Simulation summary

formula; symmetry; system; theory; remark; result
Co; Fm3̄m, No. 225; Cl adatom on the (111) surface, unreconstructed stepped (332) surface, 11.3 Å wide terraces, close-packed B steps with triangular microfacets, Cl adsorbed in fcc hollows at the terrace center every 7.3 Å parallel to the step, each bound to 3 terrace Co; DFT (PBEsol); not checked against measurements; relative energy ΔE with respect to the most favorable terrace site 0.00 eV
gas-phase protolysis Sc(Me-amd)Cp2 + CH3OH → Sc(CH3O)Cp2 + HMe-amd; -; HMe-amd: N,N'-dimethylacetamidine, Me-amd: N,N'-dimethylacetamidinate; ωB97X-D3(BJ); -; "entropy of activation at 298 K with respect to the free reactants (singlet channel, 1 bar standard state) -201.8 J/(mol K); zero-point vibrational energy contribution to the enthalpy of activation from separated reactants along the singlet path 8.6 kJ/mol"
quartz-type GeO₂; -; fluorine-vacancy pair (F_{O}–v_{O}), net charge -1 e; r2SCAN meta-GGA; the vacancy's electrons may be shared out unevenly; q_Bader(O) averaged over 4 atoms 4.2 Å from the defect center -1.26 e
Sr-doped polar orthorhombic Hf₀.₅Zr₀.₅O₂ (Pca2₁) with Sr on 3.12% of cation sites and charge-compensating vacancies on 1.56% of O sites; -; -1% biaxially strained (111) film, disorder represented by a single Zr₁₆Hf₁₅SrO₆₃ SQS, concerted polarization flip via Pbcm as the oxygens pass between cations from one side of their plane to the other; DFT (PBEsol); "the same calculation in r2SCAN+rVV10 missed its lab check; real films switch at far lower fields"; "theoretical intrinsic coercivity from the steepest slope of the polarization-reversal path, forward 17.8 MV/cm; intrinsic coercive field from the maximum slope of the switching path, backward 17.1 MV/cm"
wurtzite AlN; -; scandium-hydrogen pair (Sc_{Al}–Hᵢ), spin magnetic moments of 1 and 0 μB in charge states 0 and -1, respectively; DD-r2SCAN; one charge is never the lowest (negative U); "(0/-) charge transition level above the VBM 2.54 eV; (0/-) charge transition level below the CBM 4.11 eV"
TiSi₂; Cmcm, No. 63; chlorine at an interstitial site (Clᵢ), energetically preferred site, Cl surrounded by 4 Si and 3 Ti, off-site Si host atoms, with respect to the isolated Cl₂ molecule; r2SCAN+rVV10 on rescaled r2SCAN geometries; not checked against measurements; "heat of solution without zero-point correction 5.87 eV; ZPE-corrected solution energy (ZPE from r2SCAN) 5.93 eV"
aqueous equilibrium [Ni(C2H3O2)2(H2O)3] + C2H3O2⁻ ⇌ [Ni(C2H3O2)3(H2O)3]⁻; -; ligand, in any protonation state: acetate; ωB97M-V/C-PCM//B3LYP-D4 with no outer waters; the same calculation in ωB97M-V/SMD missed its lab check; log10 of the complex formation constant at 25 °C 7.0
pristine Si(100) in the p(2×2) buckled-dimer reconstruction after an uptake of 6.8 HCl nm⁻²; -; recoil ejection of Cl from the surface, Cl knocked outward at 0° to the surface normal, no atom higher, 1 Cl-Si bond to the substrate, 1.18 nm² supercell at 0 K; r2SCAN molecular dynamics; not checked against measurements; "kinetic energy left in the outward centre-of-mass motion of Cl₃Si once free of the surface, estimated for a recoil of 4.811 eV 0.06 eV; kinetic energy left in the outward centre-of-mass motion of Cl₃Si once free of the surface, estimated for a recoil of 5.329 eV 0.33 eV; kinetic energy left in the outward centre-of-mass motion of Cl₃Si once free of the surface, estimated for a recoil of 6.163 eV 0.46 eV; kinetic energy left in the outward centre-of-mass motion of Cl₃Si once free of the surface, estimated for a recoil of 6.502 eV 0.46 eV"
the gas-phase abstraction Sc(Me-amd)Cp2 + H → Sc(CH3NC(CH3)NCH2)Cp2 + H2; -; Me-amd: N,N'-dimethylacetamidinate; transition-state theory with Eckart tunneling on PBE0-D3(BJ)//ωB97X-D3(BJ); not checked against measurements; "log₁₀ of the second-order rate constant (cm³ molecule⁻¹ s⁻¹) in the infinite-pressure limit at 100 °C -11.0; log₁₀ of the second-order rate constant (cm³ molecule⁻¹ s⁻¹) in the infinite-pressure limit at 200 °C -11.0; log₁₀ of the second-order rate constant (cm³ molecule⁻¹ s⁻¹) in the infinite-pressure limit at 300 °C -11.0; log₁₀ of the second-order rate constant (cm³ molecule⁻¹ s⁻¹) in the infinite-pressure limit at 400 °C -11.0"
a-InGaO (In:Ga = 2:1); -; "O atom (bonded to 2 In and 2 Ga; 3.85 Å from the defect) at interstitial H (charge -1; as H on metal; nearest metals In at 1.8 Å, In at 2.0 Å, In at 3.0 Å, In at 3.4 Å and Ga at 3.5 Å)"; r2SCAN meta-GGA; "not checked against measurements; a learned potential made the glass; usually not the lowest form at this charge; includes a lasting rearrangement of the glass; without the cell's charged background, about 0.2 eV higher per unit of positive charge; with the core hole its sign may differ"; "initial-state contribution to the O 1s binding energy shift from the average over O atoms in the defect-free film 0.39 eV; initial-state oxygen 1s core-electron binding energy minus that of the same atom without the defect 0.00 eV"
amorphous Ga2O3; -; "O atom (bonded to 3 Ga; 3.70 Å from the defect) at an O vacancy holding one H (charge -1; as H on metal; the missing O was bonded to 3 Ga; nearest metals Ga at 1.7 Å, Ga at 1.9 Å, Ga at 2.1 Å, Ga at 3.1 Å and Ga at 3.3 Å)"; HSE06 on r2SCAN geometries; "such values missed their lab check; a learned potential made the glass; metals trap two of the electrons; includes a lasting rearrangement of the glass"; ¹⁷O NMR quadrupolar coupling parameter C_Q 6.75 MHz
amorphous HfO2 on amorphous InGa3Zn2O8; -; "O atom (bonded to 3 Hf at 2.09 to 2.34 Å and 1 In at 2.38 Å; 2.5 Å from the defect's centre; 0.5 Å into the amorphous HfO2 from the interface) at an O vacancy (charge +2; 2.0 Å into the amorphous HfO2 from the interface) in a stack"; r2SCAN ΔSCF on HSE06 geometries; "atoms' shifts narrowly missed their lab check; one small model of the interface"; O 1s binding energy shift with respect to the same atom without the defect 0.74 eV
antiferrodistortive TiSrO₃; -; aluminum-vacancy pair (Al_{Ti}–v_{O}), charge +2, spin 1/2, on the O site with 4 Sr and 2 Ti at a mean 2.49 Å, about C1 symmetry, nucleus: O with 1 Al at 1.85 Å, 1 Ti at 2.28 Å and 4 Sr at 2.70 to 2.93 Å, with the most spin, mean of 2 alike; r2SCAN on HSE06 geometries; some of the distortion may be the host's own; "CQ(¹⁷O) -6.70 MHz; spin-up minus spin-down electron count in the atom's Voronoi cell 0.444 electrons"
a-InZnO (In:Zn = 1:5); -; "O atom (neighbours Zn at 1.90 Å (which has 3 O), Zn at 1.94 Å (4 O), Zn at 1.98 Å (4 O), Zn at 2.03 Å (4 O); 3.02 Å from the defect) at an O vacancy (charge 0; the missing O was bonded to 1 In and 3 Zn; nearest metals In at 2.1 Å, Zn at 2.2 Å, Zn at 2.5 Å, Zn at 2.7 Å and Zn at 3.1 Å)"; r2SCAN meta-GGA; "such values missed their lab check; a learned potential made the glass; it may ionize in a larger cell"; "¹⁷O NMR quadrupolar coupling parameter C_Q 3.33 MHz; electric field gradient asymmetry parameter 0.51"
adsorbate-free W(100); -; one impact of a neutral 25 eV He atom, normal incidence, impact parameters 1.81 and 1.89 Å to two top-layer W atoms, slab at 0 K, depth measured from the topmost host atom, positive inward; r2SCAN molecular dynamics; one trajectory, not a mean; "distance between the projectile and the closest atom at time 12.2 fs 1.33 angstrom; distance between the projectile and the closest atom at time 14.5 fs 1.39 angstrom; distance between the projectile and the closest atom at time 24.6 fs 1.02 angstrom; distance between the projectile and the closest atom at time 38.6 fs 1.64 angstrom; distance between the projectile and the closest atom at time 75.2 fs 1.33 angstrom; distance between the projectile and the closest atom at time 122.8 fs 1.45 angstrom"
Ta(NH₂)₂Cl₃ + NH₃ → Ta(NH₂)₃Cl₂ + HCl (gas-phase protonolysis); -; -; PBE0-D3(BJ)//ωB97X-D3(BJ); "the same calculation in ωB97M-V missed its lab check on activation energies; the saddle lies below the separated products"; ΔH‡(298 K) relative to separated reactants on the singlet surface 24.1 kJ/mol